wurtzite AlN, palladium substitutional on aluminum, charge +1, spin 1, about C3v symmetry, nucleus: N with 3 Al at 1.93 to 1.94 Å and 1 Pd at 2.00 Å, 2.0 Å from the atom with the most spin by DD-PBE0 on HSE06 geometries -> isotropic ¹⁴N hyperfine coupling a 0.62 MHz, axial ¹⁴N hyperfine coupling b (A∥ = a + 2b) -1.84 MHz, quadrupole coupling eQVzz/h of ¹⁴N 5.03 MHz, net spin on the atom (in its Voronoi cell) -0.008 electrons